Computed values

| Formula | Space group | System | Method | Result |
|---|---|---|---|---|
| monoclinic PdNi3Ge2Si2 | Pm | - | DFT-PBEsol | min. Si–1NN distance 2.298 Å; maximum first-shell Si–neighbour separation r_max 2.831 Å |
| SrCaNi5Zn5 | Cmm2 | -3% uniaxial strain along [100] | DFT (LDA) | V/N 14.4 A^3/atom |
| trigonal NbMoN2 | P-3m1 | biaxial ε∥ = +3%, (0001) plane | TPSS | near-Fermi-level density of states (DOS, window half-width ≈ 0.2 eV) 0.480 states/eV per atom |
| rhombohedral Hf3Nb2N5 | R-3m | - | PET-OMat-S (machine-learned potential) | elastic stiffness constant C44 171.4 GPa; Poisson's ratio νH in the Hill approximation 0.299; polycrystalline longitudinal sound velocity 6.071 km/s; speed of sound (shear waves, polycrystal) 3.252 km/s; Debye temperature ΘD from the average sound velocity 480.2 K |